Q: What does DD-PBE0 on HSE06 geometries give for the point defect As_N in β-Si3N4 (P6_3/m) (charge +1, spin 1/2, on the N site with 3 Si at a mean 1.73 Å, about C3h symmetry, nucleus: Si with 4 N at 1.73 to 1.77 Å, 3.38 Å from the atom with the most spin, mean of 6 alike) (remark: this charge is never the stable one)?
A: The local spin population from Voronoi analysis is 0.001 electrons.

Task: estimate the PBEsol on HSE06 geometries result for the point defect Ru_i in Si-I (charge -1, spin 1/2, about D2d symmetry, nucleus: Si with 4 Si at 2.31 to 2.38 Å and 1 Ru at 2.44 Å, 2.44 Å from the atom with the most spin, mean of 4 alike).
Answer: local spin population from Voronoi analysis 0.062 electrons

Task: estimate the PBEsol on HSE06 geometries result for V_C-F_C in 4H-SiC (4H polytype, charge +2, spin 1/2, on the quasi-cubic site of C and the quasi-cubic site of C, about C1 symmetry, nucleus: F with 2 Si at 1.88 to 1.90 Å, part of the defect, 3.73 Å from the atom with the most spin).
Answer: local spin population from Voronoi analysis -0.001 electrons

Q: What does PBEsol on HSE06 geometries give for Al on Hf's site next to a vacancy of O in monoclinic HfO2 (P21/c) (charge 0, spin 1/2, on the O site with 3 Hf at a mean 2.08 Å, about C1 symmetry, nucleus: Hf with 6 O at 2.03 to 2.25 Å, 3.41 Å from the atom with the most spin)?
A: The local spin population from Voronoi analysis is 0.226 electrons.

Task: estimate the PBEsol on HSE06 geometries result for P_Si-C_O in low quartz (SiO2) (charge 0, spin 1/2, about C1 symmetry, nucleus: Si with 3 O at 1.62 to 1.63 Å and 1 C at 1.77 Å, 1.77 Å from the atom with the most spin).
Answer: local spin population from Voronoi analysis 0.024 electrons